Calculated properties

According to r2SCAN+rVV10, SrPtSb-type BaPtAs has a G of 32 GPa and an elastic modulus (E) of 84 GPa.
At the r2SCAN meta-GGA level, NaNiCo₂O₆ (C2/m) shows a theoretical density of 4.38 g/cc, a cohesive energy of the solid of 4.54 eV per atom and a D(EF) of 0.06 per eV per atom.
According to HSE06 hybrid DFT, MgBe₂O₃ (Cmc2₁) has a theoretical band gap Eg of 7.21 eV.
According to r2SCAN+D4, S (P3₁21) has a formation energy per atom of 0.04 eV per atom. As measured, S (monoclinic, P21/c) has a formation enthalpy of 0.3 kJ/mol, or 0.0031 eV/atom (298 K, calorimetry).
At the DFT (PBE) level, Be₄Al₄C₅ (R3m) shows a cell volume per atom of 9.4 Å³/atom.
According to HSE06 hybrid DFT, ZrRhBi (F-43m) has a theoretical band gap Eg of 1.35 eV.
At the DFT (PBE) level, Sr₃VO₄F (I4/mcm) shows a theoretical band gap Eg of 0.00 eV.
According to HSE06 hybrid DFT, Li₅CuS₃ (Imm2) has a theoretical band gap Eg of 3.46 eV.
At the r2SCAN+rVV10 level, AgAuF₆ (I4₁/acd) shows a cell volume per atom of 13.2 Å³/atom.
According to mBJ, CsRbThBr6 (I-4) has a theoretical minimum direct gap minus fundamental gap with the modified Becke–Johnson potential of 0.00 eV.
At the GW (G₀W₀@r2SCAN) level, GeSiH₂Cl₆ (Pmc2₁) shows a theoretical band gap Eg of 8.38 eV.
At the DFT (PBE) level, ScOs₄B₄ (F4̄3m) (NSP calculation) shows a formation energy per atom of 0.01 eV per atom.
At the r2SCAN meta-GGA level, KCr₃S₅ (C2/m) shows a cell volume per atom of 19.6 Å³/atom.
At the DFT (PBE) level, DyPdPtIn (R-3m) shows a bulk modulus B of 111 GPa.
At the r2SCAN meta-GGA level, BaW3N6 (P63/mcm) shows a theoretical density of 8.57 g/cc, a cohesive energy of the solid of 5.90 eV per atom and a D(EF) of 0.54 per eV per atom.
At the r2SCAN+rVV10 level, Pd₂HgTe (Fm3̄m) shows a theoretical density of 12.10 g/cc, a cohesive energy of the solid of 3.15 eV per atom and a D(EF) of 0.526 per eV per atom.
At the r2SCAN meta-GGA level, SrMg₂N₂ (P3̄m1) shows a bulk modulus B of 102 GPa.
At the r2SCAN meta-GGA level, CsAuF₄ (Immm) shows a cell volume per atom of 18.9 Å³/atom.
According to HSE06 hybrid DFT, LaBiO3 (P21/m) has a formation energy per atom of -2.31 eV per atom.
At the DFT (PBE) level, Zr₅Cd₃ (P6₃/mcm) shows a formation energy per atom of 0.00 eV per atom.
At the r2SCAN meta-GGA level, MgNi (Pm3̄m) shows a bulk modulus B of 97 GPa.
At the r2SCAN+rVV10 level, RbFe₂Br₂F₅ (I4/mmm) shows a cell volume per atom of 18.1 Å³/atom.
At the r2SCAN meta-GGA level, Mn2NbN3 (Cc) shows a maximum local magnetic moment of 3.69 Bohr magnetons, a volume magnetization μ0M of 0.00 T and a magnetic energy difference ΔE = E_other − EFM (lowest-energy other order) of -265 meV per magnetic atom.
According to r2SCAN meta-GGA, SrCaMnP₂ (Cc) has a maximum altermagnetic spin splitting of 0.24 eV, an average altermagnetic spin splitting of 0.035 eV and an E(lowest non-altermagnetic order) − E(lowest altermagnetic order) of 31.0 meV per magnetic atom.